Computed values

With DFT (r2SCAN), we obtain for RuTa (P4/mmm) a DOS within ~0.2 eV of EF of 0.985 states/eV per atom and an average Fermi velocity of 4.969 10⁵ m/s.
With r2SCAN+rVV10, we obtain for SnSi3 (Pmma) (remark: doubtful: the k-mesh, or the interpolation on it, may be too coarse) a DOS within ~0.2 eV of EF of 0.122 states/eV per atom.
Calculations on AlOs2W (Fm-3m) with DFT (PBEsol) yield a DOS within ~0.2 eV of EF of 0.682 states/eV per atom and an average Fermi velocity of 3.431 10⁵ m/s.
With r2SCAN+D3(BJ), we obtain for B1-MoN (Fm-3m) a DOS within ~0.2 eV of EF of 0.827 states/eV per atom, an average Fermi velocity of 6.158 10⁵ m/s and an energy per atom referenced to the P63/mmc structure of 419.1 meV atom⁻¹.
Calculations on Ni2CoPtGe2Si2 (Pm) ((010) in-plane biaxial strain of -0.5%) with DFT (PBE) yield a DOS within ~0.2 eV of EF of 0.315 states/eV per atom, a strain energy Es of 0.173 meV atom⁻¹ and a direction-averaged in-plane stress σip (positive for tension) of -0.676 GPa.
With DFT (PBE), we obtain for AlNbC2 (P4/mmm) a DOS within ~0.2 eV of EF of 0.245 states/eV per atom, an average Fermi velocity of 4.748 10⁵ m/s, a polycrystalline shear modulus in the Voigt-Reuss-Hill approximation of 156.4 GPa, a polycrystalline Young's modulus (Hill) of 388.3 GPa, an elastic stiffness coefficient c11 of 485.4 GPa and an elastic stiffness coefficient c12 of 153.3 GPa.
Calculations on MoW7 (P-4m2) (ε_[110] = +1%, uniaxial) with DFT (r2SCAN) (remark: doubtful) yield a DOS within ~0.2 eV of EF of 0.344 states/eV per atom.
Calculations on MoW3Nb4 (Pm) with DFT (PBEsol) yield a DOS within ~0.2 eV of EF of 0.630 states/eV per atom.
Calculations on EuZnSe2 (R-3m) with DFT (PBE) (remark: doubtful) yield a DOS within ~0.2 eV of EF of 0.529 states/eV per atom and a spin polarization near EF of 86.99 %.
With RPBE, we obtain for AlAgCu2 (Fm-3m) a DOS within ~0.2 eV of EF of 0.264 states/eV per atom and an average Fermi velocity of 12.47 10⁵ m/s.
With revPBE, we obtain for Zr2PtAg (P4/mmm) (on the lattice of Zr2PtCu) a DOS within ~0.2 eV of EF of 0.940 states/eV per atom and an average Fermi velocity of 4.155 10⁵ m/s.
Calculations on SnCd2Te3 (I4/mmm) with DFT-LDA yield a DOS within ~0.2 eV of EF of 0.268 states/eV per atom.